Computed values

aqueous [AuBr4]⁻, square planar, singlet / B3LYP-D4/C-PCM with no outer waters / interatomic distance between bonded gold and bromine atoms: 2.490 Å